Simulation summary

- amorphous Si3N4 with 4.3×10¹⁴ cm⁻² NH2 and 4.3×10¹⁴ cm⁻² NH, reaction C5H9O2* + H2O → tBuCOOH + OH* at a full inhibitor layer of pivalic acid (bound by tBuCOOH + NH2* → C5H9O2* + NH3; 3.4 per nm²), 1.16 nm² supercell, gas pressure 10 Pa: transition-state theory on rev-vdW-DF2//r2SCAN+rVV10 (remark: r2SCAN+rVV10 missed its lab check on layers' densities and losses; a higher saddle may lie on the way; its edge-sharing tetrahedra may be unusually reactive; one patch of a glass that a learned potential made; the slab has a lower form) Arrhenius activation energy of the reaction from the adsorbed state at 250 °C 0.89 eV, decadic logarithm of the rate coefficient in s⁻¹ for reaction out of the adsorbed state at 250 °C 2.7, log10(k_rev/s⁻¹) at 250 °C -3.2, log10 of the probability of reaction per gas-surface collision at 250 °C -11.3
- a-SiO2 with a surface OH coverage of 4.1 per nm², reaction O-H* + Ru(EtCp)2 → O-Ru(EtCp)* + EtCpH (Ru(EtCp)2 = bis(ethylcyclopentadienyl)ruthenium) at a full inhibitor layer of 2,2,6,6-tetramethyl-3,5-heptanedione (enol) (bound by Hthd + OH* → C11H19O2* + H2O; 1.4 per nm²), less one molecule per cell,, 1.45 nm² supercell, gas pressure 10 Pa: transition-state theory on HSE06-D3(BJ)//r2SCAN+rVV10 (remark: not checked against measurements; one patch of a glass that a learned potential made; the slab has a lower form; with estimated vibrations) Arrhenius activation energy of the reaction from the adsorbed state at 250 °C 1.73 eV, decadic logarithm of the rate coefficient in s⁻¹ for reaction out of the adsorbed state at 250 °C -3.5, log10(k_rev/s⁻¹) at 250 °C 4.9, E_a,des of the gaseous product at 250 °C (Arrhenius) 1.90 eV, log10 of the desorption rate constant of the gaseous product in s⁻¹ at 250 °C -2.7, log10 of the forward rate per site in s⁻¹ at 250 °C, ignoring the reverse reaction -8.2
- H/Si(100)-(2×1) at one H per dimer atom, reaction Mo(cht)(CO)3 → Mo(cht)(CO)2* + CO (Mo(cht)(CO)3 = tricarbonyl(cycloheptatriene)molybdenum), 1.18 nm² supercell, gas pressure 10 Pa: transition-state theory on ωB97M-V//r2SCAN+rVV10 (remark: r2SCAN+rVV10 missed its lab check on sticking probabilities; with estimated vibrations) Arrhenius activation energy of the reaction from the adsorbed state at 250 °C 1.61 eV, decadic logarithm of the rate coefficient in s⁻¹ for reaction out of the adsorbed state at 250 °C -2.5, log10(k_rev/s⁻¹) at 250 °C 3.5, log10 of the probability of reaction per gas-surface collision at 250 °C -14.9
- bare W(110), reaction Hf(NMe2)4 → C8H23HfN4* + H* (by C-H scission; Hf(NMe2)4 = tetrakis(dimethylamido)hafnium) at a full inhibitor layer of butanethiol (bound by BuSH → C4H9* + S* + ½ H2; 2.7 per nm²), less one molecule per cell,, 1.48 nm² cell, gas at 10 Pa: transition-state theory on rev-vdW-DF2//r2SCAN+rVV10 (remark: not checked against measurements; an unconfirmed saddle; with estimated vibrations) Arrhenius activation energy of the reaction from the adsorbed state at 250 °C 0.49 eV, decadic logarithm of the rate coefficient in s⁻¹ for reaction out of the adsorbed state at 250 °C 8.4, log10(k_rev/s⁻¹) at 250 °C 6.9, log10 of the probability of reaction per gas-surface collision at 250 °C -5.3
- amorphous HfO2 with 6.7 OH per nm², reaction O-H* + Ru(EtCp)(NC4H4) → O-Ru(EtCp)* + pyrrole (Ru(EtCp)(NC4H4) = (ethylcyclopentadienyl)(pyrrolyl)ruthenium), 1.19 nm² cell, gas at 10 Pa: transition-state theory on r2SCAN+rVV10 (remark: this method missed its lab check on sticking probabilities; one patch of a glass that a learned potential made) Arrhenius activation energy of the reaction from the adsorbed state at 250 °C 1.69 eV, log10 of the prefactor of the reaction from the adsorbed state in s⁻¹ at 250 °C 12.4, decadic logarithm of the rate coefficient in s⁻¹ for reaction out of the adsorbed state at 250 °C -3.9, log10(k_rev/s⁻¹) at 250 °C 12.3, log10 of the probability of reaction per gas-surface collision at 250 °C -6.3
- bare Cu(111), reaction Ru(dmbd)(CO)3 → Ru(dmbd)(CO)2* + CO* (Ru(dmbd)(CO)3 = tricarbonyl(2,3-dimethylbutadiene)ruthenium) at a full inhibitor layer of pyridine (bound by pyridine → C5H4N* + ½ H2; 4.7 per nm²), less one molecule per cell,, 1.48 nm² cell, gas at 10 Pa: transition-state theory on r2SCAN+rVV10 (remark: not checked against measurements; an unconfirmed saddle; with estimated vibrations) Arrhenius activation energy of the reaction from the adsorbed state at 250 °C 2.05 eV, log10 of the prefactor of the reaction from the adsorbed state in s⁻¹ at 250 °C 11.1, decadic logarithm of the rate coefficient in s⁻¹ for reaction out of the adsorbed state at 250 °C -8.7, log10(k_rev/s⁻¹) at 250 °C -1.4, log10 of the forward rate per site in s⁻¹ at 250 °C, ignoring the reverse reaction -15.2
- bare TiN(100), reaction TiCl4 → TiCl3* + Cl* at a full inhibitor layer of bis(dimethylamino)dimethylsilane (bound by SiMe2(NMe2)2 → SiC4H12N* + C2H6N*; 1.1 per nm²), 1.78 nm² cell, gas at 10 Pa: transition-state theory on optB88-vdW//r2SCAN+rVV10 (remark: not checked against measurements; with estimated vibrations) Arrhenius activation energy of the reaction from the adsorbed state at 250 °C 0.31 eV, decadic logarithm of the rate coefficient in s⁻¹ for reaction out of the adsorbed state at 250 °C 10.1, log10(k_rev/s⁻¹) at 250 °C 8.3, log10 of the forward rate per site in s⁻¹ at 250 °C, ignoring the reverse reaction 4.2
- bare C54-TiSi2(001), reaction Hf(OiPr)4 → C12H27HfO4* + H* (by C-H scission; Hf(OiPr)4 = tetraisopropoxohafnium), 1.57 nm² cell, gas at 10 Pa: transition-state theory on r2SCAN+rVV10 (remark: this method missed its lab check on sticking probabilities; includes a rearrangement of the surface; the slab has a lower form; with estimated vibrations) Arrhenius activation energy of the reaction from the adsorbed state at 250 °C 0.94 eV, log10 of the prefactor of the reaction from the adsorbed state in s⁻¹ at 250 °C 12.1, decadic logarithm of the rate coefficient in s⁻¹ for reaction out of the adsorbed state at 250 °C 3.0
- bare (110) face of molybdenum, reaction Mo(CO)6 → Mo(CO)5* + CO* at a full inhibitor layer of hexafluoroacetylacetone (enol) (bound by Hhfac → C5HO2F6* + ½ H2; 2.6 per nm²), less one molecule per cell,, 1.54 nm² supercell, gas pressure 10 Pa: transition-state theory on r2SCAN+rVV10 (remark: not checked against measurements; from a constrained structure, not a true saddle; the top may be a constrained point on the way into the layer; with estimated vibrations) Arrhenius activation energy of the reaction from the adsorbed state at 250 °C 0.39 eV, log10 of the prefactor of the reaction from the adsorbed state in s⁻¹ at 250 °C 13.5, decadic logarithm of the rate coefficient in s⁻¹ for reaction out of the adsorbed state at 250 °C 9.7, log10(k_rev/s⁻¹) at 250 °C -17.0, log10 of the probability of reaction per gas-surface collision at 250 °C 0.0
- a-Al2O3 with a surface OH coverage of 7.2 per nm², reaction O-H* + Mo(NMe2)4 → O-Mo(NMe2)3* + HNMe2 (Mo(NMe2)4 = tetrakis(dimethylamido)molybdenum), 1.11 nm² supercell, gas pressure 10 Pa: transition-state theory on optB88-vdW//r2SCAN+rVV10 (remark: r2SCAN+rVV10 missed its lab check on sticking probabilities; a lower path may exist; a lower, reacted state exists; a structure isn't fully relaxed; one patch of a glass that a learned potential made; the slab has a lower form) Arrhenius activation energy of the reaction from the adsorbed state at 250 °C 0.13 eV, decadic logarithm of the rate coefficient in s⁻¹ for reaction out of the adsorbed state at 250 °C 11.4, log10(k_rev/s⁻¹) at 250 °C 12.1, log10 of the probability of reaction per gas-surface collision at 250 °C 0.0
- bare (0001) face of ruthenium, reaction HfCp(NMe2)3 → C11H22HfN3* + H* (by C-H scission; HfCp(NMe2)3 = (cyclopentadienyl)tris(dimethylamido)hafnium) at a full inhibitor layer of ethanol (bound by EtOH → C2H5O* + ½ H2; 5.7 per nm²), 1.57 nm² supercell, gas pressure 10 Pa: transition-state theory on rev-vdW-DF2//r2SCAN+rVV10 (remark: not checked against measurements; an unconfirmed saddle; the inhibitors move aside, over an unknown barrier; with estimated vibrations) Arrhenius activation energy of the reaction from the adsorbed state at 250 °C 1.61 eV, decadic logarithm of the rate coefficient in s⁻¹ for reaction out of the adsorbed state at 250 °C -7.2, log10 of the probability of reaction per gas-surface collision at 250 °C -22.0
- Cu2O(100) with 5.6 bridging OH per nm² (a model of copper's native oxide), reaction O-H* + WF6 → O-WF5* + HF, 1.43 nm² cell, gas at 10 Pa: transition-state theory on rev-vdW-DF2//r2SCAN+rVV10 (remark: this method missed its lab check on sticking probabilities) Arrhenius activation energy of the reaction from the adsorbed state at 250 °C 0.48 eV, decadic logarithm of the rate coefficient in s⁻¹ for reaction out of the adsorbed state at 250 °C 8.3, log10(k_rev/s⁻¹) at 250 °C -0.6, log10 of the probability of reaction per gas-surface collision at 250 °C -5.4
- wurtzite CoO(0001) with 5.7 bridging OH per nm² (a model of native cobalt oxide), reaction O-H* + HfCl4 → O-HfCl3* + HCl at a full inhibitor layer of aniline (bound by aniline + OH* → C6H6N* + H2O; 3.6 per nm²), 1.40 nm² supercell, gas pressure 10 Pa: transition-state theory on optB88-vdW//r2SCAN+rVV10 (remark: not checked against measurements; a higher saddle may lie on the way; from a constrained structure, not a true saddle; the rate leaves out the wait in a deeper state, so may be far too fast; this method nearly closes the oxide's gap; with estimated vibrations) Arrhenius activation energy of the reaction from the adsorbed state at 250 °C 1.05 eV, decadic logarithm of the rate coefficient in s⁻¹ for reaction out of the adsorbed state at 250 °C 3.0, log10 of the probability of reaction per gas-surface collision at 250 °C 0.0
- bare Co(0001), reaction EtOH → OEt* + H* (by O-H scission; EtOH = ethanol), 0.84 nm² cell, gas at 10 Pa: transition-state theory on optB88-vdW//r2SCAN+rVV10 (remark: r2SCAN+rVV10 missed its lab check on sticking probabilities; with estimated vibrations) Arrhenius activation energy of the reaction from the adsorbed state at 250 °C 0.65 eV, decadic logarithm of the rate coefficient in s⁻¹ for reaction out of the adsorbed state at 250 °C 6.5, log10(k_rev/s⁻¹) at 250 °C 0.4, log10 of the probability of reaction per gas-surface collision at 250 °C -3.9
- a-Ta2O5 with a surface OH coverage of 4.7 per nm², reaction O-H* + Ru(tmm)(CO)3 → O-Ru(CO)3(tmm·H)* (Ru(tmm)(CO)3 = tricarbonyl(trimethylenemethane)ruthenium) at a full inhibitor layer of bis(dimethylamino)dimethylsilane (bound by SiMe2(NMe2)2 + H* → SiC4H12N* + C2H7N; 3.1 per nm²), less one molecule per cell,, 1.27 nm² supercell, gas pressure 10 Pa: transition-state theory on optB88-vdW//r2SCAN+rVV10 (remark: not checked against measurements; from a constrained structure, not a true saddle; one patch of a glass that a learned potential made; the slab has a lower form; with estimated vibrations) Arrhenius activation energy of the reaction from the adsorbed state at 250 °C 1.05 eV, decadic logarithm of the rate coefficient in s⁻¹ for reaction out of the adsorbed state at 250 °C 2.9, log10(k_rev/s⁻¹) at 250 °C 5.8, log10 of the forward rate per site in s⁻¹ at 250 °C, ignoring the reverse reaction -4.9
- amorphous Si2N2O with 1.7 NH2, 3.4 OH and 3.4 NH per nm², reaction O-H* + RuO4 → O-RuO3(OH)*, 1.18 nm² cell, gas at 10 Pa: transition-state theory on HSE06-D3(BJ)//r2SCAN+rVV10 (remark: r2SCAN+rVV10 missed its lab check on sticking probabilities; an electron probably moves on adsorption; its edge-sharing tetrahedra may be unusually reactive; its electronic state is in doubt; one patch of a glass that a learned potential made; the slab has a lower form) Arrhenius activation energy of the reaction from the adsorbed state at 250 °C 1.25 eV, decadic logarithm of the rate coefficient in s⁻¹ for reaction out of the adsorbed state at 250 °C -0.3, log10 of the forward rate per site in s⁻¹ at 250 °C, ignoring the reverse reaction -7.1